Computed values

cubic GeSi$_{7}$ [P-43m, #215], start: r²SCAN by G0W0@r²SCAN → least direct gap by G0W0 from r2SCAN 1.12 eV, excess of the least direct gap over the band gap by G0W0 from r2SCAN 0.00 eV
monoclinic hafnium tungstate [C2/c, #15], start: r²SCAN by G0W0@r²SCAN → least direct gap by G0W0 from r2SCAN 5.71 eV, excess of the least direct gap over the band gap by G0W0 from r2SCAN 0.02 eV
ScIn3Se6 [R3], start: r²SCAN by G0W0@r²SCAN → least direct gap by G0W0 from r2SCAN 1.41 eV, excess of the least direct gap over the band gap by G0W0 from r2SCAN 0.12 eV
SrPH [R3m], start: r²SCAN by G0W0@r²SCAN → least direct gap by G0W0 from r2SCAN 3.11 eV, excess of the least direct gap over the band gap by G0W0 from r2SCAN 0.97 eV